First-principles data

formula, symmetry, case, functional, surface energy γ [J m⁻²]
AlTi4N3, P63/mmc, (10-11) surface, r2SCAN, 2.15
(110)-oriented orthorhombic TaMnFe2OsGe surface, Cmc2_1, -, r²SCAN+rVV10, 2.55
Fe3Ge, P63/mmc, (10-10) surface, r2SCAN, 1.79
LiZnIn3Bi4, P-42m, (112) surface, r²SCAN+rVV10, 0.53